Formula	System	Theory	Remark	Minimum Ga–N bond length [angstrom]	Longest Ga–N bond length [angstrom]	Interatomic distance of the Ga-Al bond (substrate to adsorbate) [angstrom]
clean (10-10) surface of GaN	surface Ga atom (bonded to 4 N, and to Al of the adsorbate; 1.1 Å below the adsorbate-free surface's top heavy atom) beside reacted AlMe2Cl (split into CH3AlCl (on Ga and N) and CH3 (on Ga)), surface concentration Γ = 1.01 nm⁻²	r2SCAN+rVV10	other products may be lower	1.88	1.99	2.54